Simulation summary

GaAl3SbAs3 (P3m1) by DFT-r2SCAN -> formation energy from the elements -0.45 eV atom⁻¹